{"formula": "MnP-type RhAs (001) surface", "xc": "PBEsol", "surface energy [J/m²]": 1.1}
{"formula": "CuHgInTe₃ (331̄) surface", "sg": "Cc", "xc": "r2SCAN+rVV10", "surface energy [J/m²]": 0.4}
{"formula": "BaZnPb (101̄2) surface", "sg": "P6₃/mmc", "xc": "r2SCAN+rVV10", "surface energy [J/m²]": 0.7}
{"formula": "SrMnS₂ (100) surface", "sg": "Pnma", "xc": "r2SCAN+rVV10", "surface energy [J/m²]": 0.8}
{"formula": "VReBe₄ (111) surface", "sg": "F4̄3m", "xc": "r2SCAN", "surface energy [J/m²]": 3.0}
{"formula": "NaIn₂Ga (212) surface", "sg": "P4/mmm", "xc": "PBEsol", "surface energy [J/m²]": 0.4}
{"formula": "ZrTaOs (211) surface", "sg": "Imma", "xc": "r2SCAN", "surface energy [J/m²]": 2.6}
{"formula": "Fe₃Co₄Si (116) surface", "sg": "I4/mmm", "xc": "r2SCAN", "surface energy [J/m²]": 2.7}
{"formula": "Sr₃Rh(CN)₃ (213̄0) surface", "sg": "P6₃/m", "xc": "r2SCAN", "surface energy [J/m²]": 0.6}
{"formula": "P₄O₇S (001) surface", "sg": "P1̄", "xc": "r2SCAN+rVV10", "surface energy [J/m²]": 0.2}
{"formula": "Hf₃Ni₂Si₃ (001) surface", "sg": "Cmcm", "case": "non-spin-polarized", "xc": "r2SCAN", "surface energy [J/m²]": 2.3}
{"formula": "MnFe₆Ga₃ (100) surface", "sg": "P2₁/m", "xc": "r2SCAN", "surface energy [J/m²]": 1.8}
{"formula": "CuInAl4S8", "sg": "R3m", "case": "(11-20) surface", "xc": "r2SCAN", "surface energy [J/m²]": 0.6}
{"formula": "Zr₁₀Ga₃Bi₃ (101̄0) surface", "sg": "P6̄2m", "xc": "r2SCAN", "surface energy [J/m²]": 1.4}
{"formula": "RuAs", "sg": "Pnma", "case": "(210) surface", "xc": "r2SCAN", "surface energy [J/m²]": 1.2}
{"formula": "NiSi2", "sg": "Fm-3m", "case": "(311) surface, no spin", "xc": "r2SCAN", "surface energy [J/m²]": 1.4}
{"formula": "Li2ZrO3", "sg": "C2/m", "case": "(001) surface", "xc": "r2SCAN", "surface energy [J/m²]": 0.7}
{"formula": "Ag₂SnTe₂S (100) surface", "sg": "Cmc2₁", "xc": "r2SCAN+rVV10", "surface energy [J/m²]": 0.2}
{"formula": "Fe₇Co (111) surface", "sg": "Im3̄m", "xc": "r2SCAN", "surface energy [J/m²]": 2.8}
{"formula": "Bi₂MnScO₆ (111) surface", "sg": "C2/c", "xc": "r2SCAN", "surface energy [J/m²]": 0.8}
{"formula": "half-Heusler ZrRhBi (110) surface", "xc": "r2SCAN", "surface energy [J/m²]": 1.5}
{"formula": "SrPd₂Au₄ (310) surface", "sg": "I4/mmm", "xc": "r2SCAN", "surface energy [J/m²]": 1.0}
{"formula": "Ag₂HgGeTe₃S (101) surface", "sg": "P1", "xc": "r2SCAN", "remark": "may be polar", "surface energy [J/m²]": 0.3}
{"formula": "MgZn₂Te₃ (310) surface", "sg": "Cmc2₁", "xc": "r2SCAN+rVV10", "surface energy [J/m²]": 0.4}